DFT results

According to r²SCAN-L, the V_Mg[0] defect (next to 3 Hf, 3 Mg and 8 Pt) in Mg2HfPt3 intermetallic (P-3m1) (36-atom cell, from the pure elements) (remark: doubtful: it includes the strain energy of another functional's geometry) has a formation energy E_f of 2.15 eV.

At the GGA-PBEsol level, the (10-10) facet of GdPdIn intermetallic (P-62m) (6.6 Å film) shows an average nearest-neighbour interatomic distance of 2.809 angstrom, a slab thickness d between the centres of the outermost atoms of 4.994 angstrom and a shortest nearest-neighbor distance of 2.723 angstrom.

According to r²SCAN, the V_Pd[0] defect in ZrPtPdIn intermetallic (F-43m) (32-atom cell) has a density of states within about 0.4 eV of the Fermi energy of 0.563 states/eV per atom.

According to r²SCAN, the Pt_Ni defect (site 3 of 4) in NiFe intermetallic (R3m) (25% Pt) has a density of states within about 0.4 eV of the Fermi energy of 0.879 states/eV per atom, a spin polarisation in the vicinity of the Fermi level of -67.54 %, a M_tot per cell of 14.01 μB and a maximum site-projected spin moment of 3.025 μB.

According to r²SCAN, I substituting for Cl (site 2 of 3) in K2MnHgCl6 (P-1) (1 in 18) (remark: not the ground state) has a substitution energy E_sub of 0.85 eV.

According to PET-MAD-S 1.6+D3(BJ) (machine-learned potential), francium silver tin fluoride (FrAgSnF6) (P312) has a ΔEf of -2.50 eV per atom.

According to SCAN+rVV10, calcium cobalt antimonide (CaCo6Sb4) (P-6m2) has a density of states within about 0.4 eV of the Fermi energy of 0.557 states/eV per atom, a spin polarisation in the vicinity of the Fermi level of -27.75 % and a maximum site-projected spin moment of 1.260 μB.

According to r²SCAN+D3(BJ), Pt2S3Se (C2/m) (remark: doubtful) has a hole conductivity effective mass (directional harmonic mean) of 0.888 m₀.

According to BLYP+D3, Bi substituting for S (next to 1 Sb) in a sheet of SbS2 (1 in 20) (remark: doubtful: it includes the strain energy of another functional's geometry) has a substitution energy E_sub of 1.80 eV.

At the r²SCAN level, Ag4Al3 (I4mm) shows a density of states within about 0.4 eV of the Fermi energy of 0.319 states/eV per atom.

According to HISS, a sheet of SnGeS2Se2 (P21/m) (2 layers) has a computed lowest direct band-gap energy E_dir of 1.375 eV and a hole conductivity effective mass (directional harmonic mean) of 0.678 m₀.

According to r²SCAN, Mg2Cd3Se2Te3(1 0 0) surface (I-4m2) (6.7 Å film) has a computed lowest direct band-gap energy E_dir of 2.038 eV.

According to HSE, chalcopyrite CdSiSb2(1 1 0) surface (4.5 Å film) has an average nearest-neighbour interatomic distance of 2.564 angstrom, a slab thickness d between the centres of the outermost atoms of 3.548 angstrom and a shortest nearest-neighbor distance of 2.480 angstrom.

According to r²SCAN, ZnHg7Se4Te4 (P3m1) has a ΔEf of -0.25 eV per atom.

According to r²SCAN, Ta substituting for Y in 2H-YCuO2 (P63/mmc) (25% Ta) has a cell parameter a of 3.526 angstrom, a length of lattice vector c of 10.96 angstrom, a mean dopant-site bond length (CN = 6) of 2.114 angstrom and a change in cell volume per atom of -3.655 %.

At the optB88-vdW level, CaRhGa3 intermetallic (I4mm) shows a density of states within about 0.2 eV of the Fermi energy of 0.509 states/eV per atom.

According to HISS, the (0 0 1) facet of calcium vanadium oxide (CaV2O6) (C2/c) (8.3 Å film) has an ionization potential of 8.62 eV.

At the r²SCAN level, the Pt_Cu defect in LaCu2Zn2 intermetallic (I4/mmm) (1 in 10) shows a density of states within about 0.4 eV of the Fermi energy of 0.590 states/eV per atom.

At the DFT-LDA level, Cd substituting for Pd in PdAu4Al (Amm2) (1 in 6) shows a density of states within about 0.4 eV of the Fermi energy of 0.339 states/eV per atom.

At the DFT-LDA level, W3ReSe4Te4 (Imm2) shows a density of states within about 0.4 eV of the Fermi energy of 0.224 states/eV per atom.

According to r²SCAN+D3(BJ)-ATM, the Ca_Mg[0] defect in CaMgZn2Al2 intermetallic (P-3m1) (36-atom cell) has a density of states within about 0.4 eV of the Fermi energy of 0.354 states/eV per atom.

At the r²SCAN level, GeAs2Te4 (R-3m) (remark: doubtful: the gap is so narrow that the bands may be inverted) shows a hole conductivity effective mass (directional harmonic mean) of 0.158 m₀.

At the DFT-LDA level, BeHg3Te2S2 (Cmm2) shows a density of states within about 0.4 eV of the Fermi energy of 0.090 states/eV per atom.

According to r²SCAN, the V_C[0] defect in Y8CN3 (R-3m) (48-atom cell) has a density of states within about 0.4 eV of the Fermi energy of 0.750 states/eV per atom.

At the r²SCAN+SOC level, the (1 1 0) facet of Mo5Ag intermetallic (C2/m) (7.7 Å film) shows a density of states within about 0.2 eV of the Fermi energy of 0.810 states/eV per atom.

At the rVV10 level, a 2D sheet of gold iodide (AuI) (C2/m) (2 layers) shows a CBM depth below vacuum of 3.48 eV.

At the PET-OMAD-S+D3(BJ) (machine-learned potential) level, a 2D sheet of H3CdSI3 (P1) (2 layers) shows an energy of cleavage of 0.23 J/m².

At the rev-vdW-DF2 level, Ti2Ru3Ga intermetallic (P-3m1) shows a density of states within about 0.4 eV of the Fermi energy of 0.583 states/eV per atom.

At the GGA-PBEsol level, francium thorium iodide (Fr2ThI6) (P-3m1) shows an incompressibility of 10 GPa.

According to HISS, a 2D sheet of GeI2 (R-3m) (1 layer) has an ionization potential of 6.57 eV.

According to GGA-PBEsol, the Zr_Ti defect in potassium titanium oxide (K2TiO3) (Cmcm) (1 in 6) has a substitution energy E_sub of -0.02 eV.

At the r²SCAN level, a (100) film of RuCoNiAl (about 7 Å thick, with Ti for the outermost Al) shows a density of states within about 0.2 eV of the Fermi energy of 0.847 states/eV per atom, a spin polarisation in the vicinity of the Fermi level of -42.78 % and a maximum site-projected spin moment of 1.935 μB.